LaYPd4 [F-43m], spin-orbit: if heavy | r²SCAN | r2SCAN square-wire resistivity ρ (w = 8 nm, T = 300 K, any SOC correction included) 89.6 micro-ohm cm
Na2CdIn [F-43m], spin-orbit: if heavy | r²SCAN | r2SCAN square-wire resistivity ρ (w = 8 nm, T = 300 K, any SOC correction included) 35.0 micro-ohm cm
PrNiIn4 [Cmcm] | r²SCAN | r2SCAN square-wire resistivity ρ (w = 8 nm, T = 300 K, any SOC correction included) 36.2 micro-ohm cm | Drude relaxation time at room temperature 11.2 fs | r2SCAN Ziman electron-phonon resistivity at 77 K, SOC-corrected where applicable 5.25 micro-ohm cm | ħω_p (r²SCAN) 4.13 eV | (1/ρ)(dρ/dT) of the phonon-limited resistivity at room temperature in r2SCAN with any SOC correction 0.345 % per K | resistivity anisotropy ρ_max/ρ_min (r2SCAN, with any spin-orbit correction) 2.28
Ti3GeC [Cmcm] | r²SCAN | r2SCAN square-wire resistivity ρ (w = 8 nm, T = 300 K, any SOC correction included) 23.0 micro-ohm cm | electron Drude lifetime τ_D at room temperature from r2SCAN, with spin–orbit correction if any 11.5 fs | r2SCAN Ziman electron-phonon resistivity at 77 K, SOC-corrected where applicable 2.68 micro-ohm cm | ħω_p (r2SCAN, incl. any SOC correction) 3.80 eV | (1/ρ)(dρ/dT) of the phonon-limited resistivity at room temperature in r2SCAN with any SOC correction 0.413 % per K | resistivity anisotropy ρ_max/ρ_min 3.34
BaCd [Pm-3m] | r²SCAN | r2SCAN square-wire resistivity ρ (w = 8 nm, T = 300 K, any SOC correction included) 38.0 micro-ohm cm | electron Drude lifetime τ_D at room temperature from r2SCAN, with spin–orbit correction if any 8.7 fs | r2SCAN Ziman electron-phonon resistivity at 77 K, SOC-corrected where applicable 6.20 micro-ohm cm | ħω_p (r2SCAN, incl. any SOC correction) 4.60 eV | (1/ρ)(dρ/dT) of the phonon-limited resistivity at room temperature in r2SCAN with any SOC correction 0.338 % per K | resistivity anisotropy ρ_max/ρ_min (r2SCAN, with any spin-orbit correction) 1.00
Ti3GaC [Cmcm], spin-orbit: if heavy | r²SCAN | r2SCAN square-wire resistivity ρ (w = 8 nm, T = 300 K, any SOC correction included) 21.4 micro-ohm cm
Sc5N4 [R-3m] | r²SCAN | r2SCAN square-wire resistivity ρ (w = 8 nm, T = 300 K, any SOC correction included) 51.9 micro-ohm cm | electron Drude lifetime τ_D at room temperature from r2SCAN, with spin–orbit correction if any 21.7 fs | resistivity due to phonon scattering at 77 K, calculated with Ziman's formula 1.64 micro-ohm cm | ħω_p (r2SCAN, incl. any SOC correction) 2.47 eV | (1/ρ)(dρ/dT) of the phonon-limited resistivity at room temperature in r2SCAN with any SOC correction 0.480 % per K | resistivity anisotropy ρ_max/ρ_min (r2SCAN, with any spin-orbit correction) 5.38
DyGa3 [Pm-3m] | r²SCAN | r2SCAN square-wire resistivity ρ (w = 8 nm, T = 300 K, any SOC correction included) 28.0 micro-ohm cm | Drude relaxation time at room temperature 5.94 fs | r2SCAN Ziman electron-phonon resistivity at 77 K, SOC-corrected where applicable 3.03 micro-ohm cm | ħω_p (r²SCAN) 7.26 eV | (1/ρ)(dρ/dT) of the phonon-limited resistivity at room temperature in r2SCAN with any SOC correction 0.348 % per K | resistivity anisotropy ρ_max/ρ_min (r2SCAN, with any spin-orbit correction) 1.00
NbMoB [Cmcm] | r²SCAN | r2SCAN square-wire resistivity ρ (w = 8 nm, T = 300 K, any SOC correction included) 31.1 micro-ohm cm | electron Drude lifetime τ_D at room temperature from r2SCAN, with spin–orbit correction if any 14.9 fs | r2SCAN Ziman electron-phonon resistivity at 77 K, SOC-corrected where applicable 1.33 micro-ohm cm | ħω_p (r²SCAN) 4.56 eV | (1/ρ)(dρ/dT) of the phonon-limited resistivity at room temperature in r2SCAN with any SOC correction 0.420 % per K | resistivity anisotropy ρ_max/ρ_min (r2SCAN, with any spin-orbit correction) 1.23
Mg2ZnAl3 [P6_3/mmc], spin-orbit: if heavy | r²SCAN | r2SCAN square-wire resistivity ρ (w = 8 nm, T = 300 K, any SOC correction included) 18.7 micro-ohm cm
Cu3AsSe4 [I-42m] | r²SCAN | r2SCAN square-wire resistivity ρ (w = 8 nm, T = 300 K, any SOC correction included) 126.0 micro-ohm cm | electron Drude lifetime τ_D at room temperature from r2SCAN, with spin–orbit correction if any 20.0 fs | r2SCAN Ziman electron-phonon resistivity at 77 K, SOC-corrected where applicable 13.03 micro-ohm cm | ħω_p (r²SCAN) 1.87 eV | (1/ρ)(dρ/dT) of the phonon-limited resistivity at room temperature in r2SCAN with any SOC correction 0.352 % per K | resistivity anisotropy ρ_max/ρ_min (r2SCAN, with any spin-orbit correction) 1.23
Zr6Ti12O [R-3m] | r²SCAN | r2SCAN square-wire resistivity ρ (w = 8 nm, T = 300 K, any SOC correction included) 117.6 micro-ohm cm | electron Drude lifetime τ_D at room temperature from r2SCAN, with spin–orbit correction if any 6.4 fs | r2SCAN Ziman electron-phonon resistivity at 77 K, SOC-corrected where applicable 19.70 micro-ohm cm | ħω_p (r2SCAN, incl. any SOC correction) 2.53 eV | temperature coefficient of the phonon-limited resistivity at room temperature 0.360 % per K | resistivity anisotropy ρ_max/ρ_min (r2SCAN, with any spin-orbit correction) 1.27
scandium monogermanide (ScGe) [Cmcm] | r²SCAN | r2SCAN square-wire resistivity ρ (w = 8 nm, T = 300 K, any SOC correction included) 16.9 micro-ohm cm | electron Drude lifetime τ_D at room temperature from r2SCAN, with spin–orbit correction if any 14.2 fs | r2SCAN Ziman electron-phonon resistivity at 77 K, SOC-corrected where applicable 2.67 micro-ohm cm | ħω_p (r2SCAN, incl. any SOC correction) 3.98 eV | (1/ρ)(dρ/dT) of the phonon-limited resistivity at room temperature in r2SCAN with any SOC correction 0.377 % per K | resistivity anisotropy ρ_max/ρ_min (r2SCAN, with any spin-orbit correction) 5.73
DyAlGe [Cmcm] | r²SCAN | r2SCAN square-wire resistivity ρ (w = 8 nm, T = 300 K, any SOC correction included) 30.9 micro-ohm cm | Drude relaxation time at room temperature 14.7 fs | r2SCAN Ziman electron-phonon resistivity at 77 K, SOC-corrected where applicable 2.82 micro-ohm cm | ħω_p (r²SCAN) 4.21 eV | (1/ρ)(dρ/dT) of the phonon-limited resistivity at room temperature in r2SCAN with any SOC correction 0.366 % per K | resistivity anisotropy ρ_max/ρ_min (r2SCAN, with any spin-orbit correction) 1.95
Y2Cu2Ge3 [Cmcm], spin-orbit: if heavy | r²SCAN | r2SCAN square-wire resistivity ρ (w = 8 nm, T = 300 K, any SOC correction included) 64.7 micro-ohm cm
CrB-type nickel monoboride | r²SCAN | r2SCAN square-wire resistivity ρ (w = 8 nm, T = 300 K, any SOC correction included) 20.6 micro-ohm cm | electron Drude lifetime τ_D at room temperature from r2SCAN, with spin–orbit correction if any 19.5 fs | r2SCAN Ziman electron-phonon resistivity at 77 K, SOC-corrected where applicable 0.83 micro-ohm cm | ħω_p (r2SCAN, incl. any SOC correction) 5.11 eV | (1/ρ)(dρ/dT) of the phonon-limited resistivity at room temperature in r2SCAN with any SOC correction 0.436 % per K | resistivity anisotropy ρ_max/ρ_min 1.43